At the r²SCAN level, Ti12Ga3Al (P4/mmm) shows a Ti 3d PDOS per atom integrated over occupied states of 2.9, a centroid of the occupied Ti 3d PDOS (EF = 0) of -1.30 eV, a Ga 4s PDOS per atom integrated over occupied states of 1.2, a centroid of the occupied Ga 4s PDOS (EF = 0) of -7.07 eV, a Ga 4p PDOS per atom integrated over occupied states of 2.7 and a centroid of the occupied Ga 4p PDOS (EF = 0) of -2.63 eV.
At the r²SCAN+rVV10 level, C8H10K2N2Zn (C2/c) shows a bulk modulus divided by modulus of rigidity of 2.14, a speed of longitudinal sound waves of 3.37 km/s, a S-wave velocity VS of 1.81 km/s, an average elastic wave velocity vm of 2.02 km/s, a θD of 255 K and a lower limit of lattice thermal conductivity of 0.70 W m-1 K-1.
According to r²SCAN, Hf2Rh3Al9 (C2/c) has a Fermi-level density of states of 0.11 per eV per atom.
At the r²SCAN+rVV10 level, C16H8Fe3N2O9S2 (P-1) shows an E_hull of 289 meV/atom, a cohesion energy of 5.37 eV per atom and a density ρ of 1.96 g/cc.
At the r²SCAN level, Y4Ru3Au (P4/mmm) shows a mean atoms-in-molecules (AIM) charge on Y of 1.56 e, a mean atoms-in-molecules (AIM) charge on Ru of -1.58 e and a mean atoms-in-molecules (AIM) charge on Au of -1.51 e.
According to r²SCAN + spin-orbit coupling, La3MgCo8 (R3m) has a spin part of the magnetisation of 0.17 T.
According to r²SCAN+rVV10, C13H14FNO2S2Si (P-1) has a F 2p PDOS per atom integrated over occupied states of 5.2 and an occupied F 2p band center relative to the valence band maximum of -5.34 eV.
According to HSE, MgV3(SO4)6 (P1) has a highest V on-site moment magnitude within atom-centered spheres of 1.56 μ_B.
According to r²SCAN, KV2TeO8 (C2/m) has a mean atomic volume of 16 Å3/atom.
At the r²SCAN level, Ti4TaAl5 (P4/mmm) (remark: metallic, and in good metals electrons carry most of the heat) shows a Wiedemann–Franz electronic thermal conductivity at 300 K of 38 W m-1 K-1, a bulk modulus divided by modulus of rigidity of 1.61, a speed of longitudinal sound waves of 6.75 km/s, a S-wave velocity VS of 3.94 km/s, an average elastic wave velocity vm of 4.37 km/s, a θD of 514 K and a lower limit of lattice thermal conductivity of 1.3 W m-1 K-1.
According to r²SCAN, CaAg2In4 (Pnma) has a Fermi-level density of states of 0.31 per eV per atom.
According to r²SCAN, BaGaAsF (P4/nmm) has a real part of the dielectric constant at a wavelength of 633 nm of 8.2 and an imaginary part of the dielectric function at 633 nm of 7.7.
According to r²SCAN, Ag5Sb3 (Cmmm) has a computed E_gap of 0.0 eV.
According to r²SCAN+rVV10 shifted to the HSE06 gap, EuGeBr4 (C2) has a long-wavelength refractive index of 1.96, an electronic contribution to the dielectric constant of 3.82, a 589 nm refractive index of 2.02, a birefringence Δn at long wavelengths of 0.088, a birefringence at 589 nm of 0.113 and an E_onset (direct absorption, α = 1/μm) of 2.71 eV.
According to r²SCAN+rVV10, Rb2NaCaCl5 (Cmcm) has a Rb 4p PDOS per atom integrated over occupied states of 6.0, an occupied Rb 4p band center relative to the valence band maximum of -8.43 eV, a Cl 3p PDOS per atom integrated over occupied states of 5.8 and an occupied Cl 3p band center relative to the valence band maximum of -1.10 eV.
According to r²SCAN+U, ZrMoO4 (I4_1/amd) has a shear elastic modulus of 141 GPa, an E of 360 GPa, a ν of 0.28, a density ρ of 6.60 g/cc, a bulk modulus of 271 GPa and an AU of 0.81.